Formula; Space group; Case; Method; Remark; Result
NbCoCu4; F-43m; biaxially strained by -1.5% in the (001) plane; r2SCAN; doubtful: the average over energy may be far from the value at the Fermi level itself, and can even change the other way; DOS within ~0.2 eV of EF 0.371 states/eV per atom
LaCu2Ga; R-3m; -; mBEEF; -; "DOS within ~0.2 eV of EF 0.700 states/eV per atom; ⟨vF⟩ 4.128 10⁵ m/s; energy relative to the P63/mmc phase -2.90 meV/atom"
Mg2Pt2Si3; C2/m; using the Mg2Ni2Si3 cell parameters; r2SCAN; -; DOS within ~0.2 eV of EF 0.234 states/eV per atom
Cu3Mg; Pm-3m; using the Cu3Ag cell parameters; HSE06; -; DOS within ~0.2 eV of EF 0.243 states/eV per atom
ReNi2Pd2Cu3; P4mm; -; PBEsol+SOC; -; "DOS within ~0.2 eV of EF 1.003 states/eV per atom; max. atomic spin moment ms 0.407 μ_B; maximum absolute local orbital moment 0.034 μ_B"
Hf2InP; P6_3/mmc; -; LDA; -; DOS within ~0.2 eV of EF 0.303 states/eV per atom
WMoRuNi; Pmm2; ε = +1.6% along [010], all other strain components zero; rSCAN; -; "DOS within ~0.2 eV of EF 0.953 states/eV per atom; ⟨vF⟩ 3.545 10⁵ m/s"
FeCoPtMn5; Pmm2; using the FeCoPtNi5 cell parameters; PBEsol; doubtful; "DOS within ~0.2 eV of EF 1.060 states/eV per atom; spin polarization P close to the Fermi level 20.15 %; max. atomic spin moment ms 2.041 μ_B"
Sr2CuO2Cl2; I4/mmm; -; r2SCAN; -; DOS within ~0.2 eV of EF 0.119 states/eV per atom
Ir2CuAl4; R-3m; +1% biaxial strain in the (0001) plane; r2SCAN; -; "DOS within ~0.2 eV of EF 0.223 states/eV per atom; strain energy Es 3.270 meV/atom; direction-averaged in-plane stress σip (positive for tension) 3.626 GPa"
LiAgHgTaTe4; P222; -; GAM; -; DOS within ~0.2 eV of EF 0.237 states/eV per atom
Ta2Si; I4/mcm; -; OFR2; -; DOS within ~0.2 eV of EF 0.544 states/eV per atom